First-principles data

Si0.5Ge0.5(100)-(2×1):Cl surface with one Cl bonded to each dimer atom, recoil ejection of Cl from the surface, Cl coordinated to 1 Si of the surface, topmost atom 0.11 Å higher, Cl kicked straight out along the normal, lateral cell area 1.22 nm², 0 K by r²SCAN molecular dynamics (remark: not checked against measurements; from the kinematics of one elastic head-on hit from behind, so not a sputtering threshold) => minimum He ion energy to give the threshold recoil 14.1 eV, minimum Ne ion energy to give the threshold recoil 5.56 eV, minimum Ar ion energy to give the threshold recoil 5.16 eV, minimum Kr ion energy to give the threshold recoil 6.15 eV, minimum Xe ion energy to give the threshold recoil 7.68 eV, minimum electron energy to give the threshold recoil 77.2 keV
α-cristobalite SiO2(101) with 4.9 Si-H per nm², recoil ejection of O from the surface, O recoil perpendicular to and away from the surface, site 1.34 Å below the outermost atom, 2 O–Si surface bonds, cell area 1.63 nm², 0 K by r²SCAN molecular dynamics (remark: not checked against measurements; from the kinematics of one elastic head-on hit from behind, so not a sputtering threshold) => minimum He ion energy to give the threshold recoil 19.1 eV, minimum Ne ion energy to give the threshold recoil 12.4 eV, minimum Ar ion energy to give the threshold recoil 14.9 eV, minimum Kr ion energy to give the threshold recoil 22.7 eV, minimum Xe ion energy to give the threshold recoil 31.5 eV, minimum electron energy to give the threshold recoil 82.4 keV
bare AlN(10-10), recoil ejection of N from the surface, kick along the outward normal to the N atom, which has 3 N-Al bonds to the surface and is outermost, 0.93 nm² cell at 0 K by r²SCAN molecular dynamics (remark: not checked against measurements; from the kinematics of one elastic head-on hit from behind, so not a sputtering threshold) => minimum He ion energy to give the threshold recoil 15.6 eV, minimum Ne ion energy to give the threshold recoil 11.2 eV, minimum Ar ion energy to give the threshold recoil 14.0 eV, minimum Kr ion energy to give the threshold recoil 22.0 eV, minimum Xe ion energy to give the threshold recoil 31.0 eV, minimum electron energy to give the threshold recoil 64.8 keV
surface obtained by adding 2.8 Cl atoms per nm² to the bare (100) face of TiN, recoil ejection of Cl from the surface, primary knock-on atom Cl in the topmost position, 1 Cl–Ti bond to the slab, directed along the normal toward vacuum, 0.71 nm² cell, 0 K by r²SCAN molecular dynamics (remark: not checked against measurements; the fragment may still share charge with the slab where its flight was stopped; from the kinematics of one elastic head-on hit from behind, so not a sputtering threshold) => minimum He ion energy to give the threshold recoil 11.5 eV, minimum Ne ion energy to give the threshold recoil 4.55 eV, minimum Ar ion energy to give the threshold recoil 4.22 eV, minimum Kr ion energy to give the threshold recoil 5.04 eV, minimum Xe ion energy to give the threshold recoil 6.28 eV, minimum electron energy to give the threshold recoil 64.0 keV
(2×1)-reconstructed Si(100) surface with one Cl per dimer atom, of which 3.4 per nm² are then replaced with F, recoil ejection of F from the surface, F coordinated to 1 Si of the surface, topmost atom 0.42 Å higher, F kicked straight out along the normal, lateral cell area 1.18 nm², 0 K by r²SCAN molecular dynamics (remark: this method missed its lab check on differences between elements' cohesive energies; from the kinematics of one elastic head-on hit from behind, so not a sputtering threshold) => minimum He ion energy to give the threshold recoil 11.7 eV, minimum Ne ion energy to give the threshold recoil 6.75 eV, minimum Ar ion energy to give the threshold recoil 7.72 eV, minimum Kr ion energy to give the threshold recoil 11.2 eV, minimum Xe ion energy to give the threshold recoil 15.3 eV, minimum electron energy to give the threshold recoil 55.4 keV
initially bare Cu(111), then modified (added H: 13.7 per nm²), recoil ejection of Cu from the surface, kick along the outward normal to the Cu atom, which has 9 Cu-Cu and 3 Cu-H bonds to the surface and lies 0.79 Å below the highest atom, 0.66 nm² cell at 0 K by r²SCAN molecular dynamics (remark: this method missed its lab check on differences between elements' cohesive energies; it passes close to another atom; from the kinematics of one elastic head-on hit from behind, so not a sputtering threshold) => minimum He ion energy to give the threshold recoil 24.7 eV, minimum Ne ion energy to give the threshold recoil 7.51 eV, minimum Ar ion energy to give the threshold recoil 5.80 eV, minimum Kr ion energy to give the threshold recoil 5.60 eV, minimum Xe ion energy to give the threshold recoil 6.25 eV, minimum electron energy to give the threshold recoil 140 keV
clean Ge(100)-p(2×2) with buckled dimers, recoil ejection of Ge from the surface, kick 25° from the outward normal at a random open azimuth to the Ge atom, which has 3 Ge-Ge bonds to the surface and is outermost, 1.28 nm² cell at 0 K by r²SCAN molecular dynamics (remark: this method missed its lab check on differences between elements' cohesive energies; from the kinematics of one elastic head-on hit from behind, so not a sputtering threshold) => minimum He ion energy to give the threshold recoil 30.2 eV, minimum Ne ion energy to give the threshold recoil 8.80 eV, minimum Ar ion energy to give the threshold recoil 6.54 eV, minimum Kr ion energy to give the threshold recoil 6.02 eV, minimum Xe ion energy to give the threshold recoil 6.53 eV, minimum electron energy to give the threshold recoil 170 keV
rearranged form of bare β-Si3N4(0001), recoil ejection of N from the surface, kick 25° from the outward normal at a random open azimuth to the N atom, which has 2 N-Si bonds to the surface and is outermost, 1.50 nm² cell at 0 K by r²SCAN molecular dynamics (remark: not checked against measurements; from the kinematics of one elastic head-on hit from behind, so not a sputtering threshold) => minimum He ion energy to give the threshold recoil 14.1 eV, minimum Ne ion energy to give the threshold recoil 10.0 eV, minimum Ar ion energy to give the threshold recoil 12.6 eV, minimum Kr ion energy to give the threshold recoil 19.8 eV, minimum Xe ion energy to give the threshold recoil 27.9 eV, minimum electron energy to give the threshold recoil 58.7 keV
pristine W(110) after an uptake of 14.2 H atoms nm⁻², recoil ejection of W from the surface, kick along the outward normal to the W atom, which has 10 W-W and 3 W-H bonds to the surface and lies 1.10 Å below the highest atom, 0.85 nm² cell at 0 K by r²SCAN molecular dynamics (remark: this method missed its lab check on differences between elements' cohesive energies; the free atom's calculated spin isn't the real one's; it probably has to squeeze past another atom; from the kinematics of one elastic head-on hit from behind, so not a sputtering threshold) => minimum He ion energy to give the threshold recoil 133 eV, minimum Ne ion energy to give the threshold recoil 31.1 eV, minimum Ar ion energy to give the threshold recoil 18.9 eV, minimum Kr ion energy to give the threshold recoil 12.9 eV, minimum Xe ion energy to give the threshold recoil 11.4 eV, minimum electron energy to give the threshold recoil 590 keV
pristine Ru(0001) after an uptake of 5.3 H atoms nm⁻², recoil ejection of H from the surface, outermost H atom with 3 H-Ru bonds to the surface, recoil along the outward surface normal, 0.76 nm² cell, 0 K by r²SCAN molecular dynamics (remark: this method missed its lab check on differences between elements' cohesive energies; from the kinematics of one elastic head-on hit from behind, so not a sputtering threshold) => minimum He ion energy to give the threshold recoil 4.61 eV, minimum Ne ion energy to give the threshold recoil 16.3 eV, minimum Ar ion energy to give the threshold recoil 30.8 eV, minimum Kr ion energy to give the threshold recoil 63.0 eV, minimum Xe ion energy to give the threshold recoil 97.9 eV, minimum electron energy to give the threshold recoil 1.36 keV
pristine Mo(110) after an uptake of 4.8 Br atoms nm⁻², recoil ejection of Br from the surface, outermost Br atom with 3 Br-Mo bonds to the surface, recoil along the outward surface normal, 0.84 nm² cell, 0 K by r²SCAN molecular dynamics (remark: this method missed its lab check on differences between elements' cohesive energies; the fragment may still share charge with the slab where its flight was stopped; from the kinematics of one elastic head-on hit from behind, so not a sputtering threshold) => minimum He ion energy to give the threshold recoil 23.3 eV, minimum Ne ion energy to give the threshold recoil 6.57 eV, minimum Ar ion energy to give the threshold recoil 4.76 eV, minimum Kr ion energy to give the threshold recoil 4.23 eV, minimum Xe ion energy to give the threshold recoil 4.50 eV, minimum electron energy to give the threshold recoil 136 keV
chlorinated monoclinic HfO2(-111), with 2.3 terminal Cl and 6.9 bridging Cl per nm², recoil ejection of Cl from the surface, kick 25° from the outward normal at a random open azimuth to the Cl atom, which has 1 Cl-Hf bond to the surface and is outermost, 1.31 nm² cell at 0 K by r²SCAN molecular dynamics (remark: not checked against measurements; the fragment may still share charge with the slab where its flight was stopped; from the kinematics of one elastic head-on hit from behind, so not a sputtering threshold) => minimum He ion energy to give the threshold recoil 16.0 eV, minimum Ne ion energy to give the threshold recoil 6.32 eV, minimum Ar ion energy to give the threshold recoil 5.87 eV, minimum Kr ion energy to give the threshold recoil 7.00 eV, minimum Xe ion energy to give the threshold recoil 8.73 eV, minimum electron energy to give the threshold recoil 87.0 keV